Compound	Space group	System	Method	Calculated E_gap [eV]
IrRh4 intermetallic	-	(110) slab, slab thickness ca. 8 Å, Miller indices {210} in the underlying cubic lattice, Cu substitution at the outermost Rh positions	r2SCAN	0.00
TiTa2Ru4Al	-	(110) film, about 9 Å thick	HSE06	0.00
ScBi2SbTe6	Pm	sheet, 1 layer	HISS	1.45
hexagonal Sc4InC2S	No. 187	-	HISS	0.00
(11-20)-oriented rhombohedral Zn5Se3Te2 surface	No. 160	slab thickness = 8.2 Å	PBEsol	1.76
monoclinic Au5Sn2Sb2 (gold tin antimonide)	No. 12	(010) surface plane, slab thickness = 6.7 Å	HSE06	0.00
tetragonal La5Ag3 intermetallic	No. 123	(110) surface plane, slab thickness = 10.6 Å	HSE06	0.00
orthorhombic VWCo2Ge2 (vanadium tungsten cobalt germanide)	No. 31	-	HSE06	0.00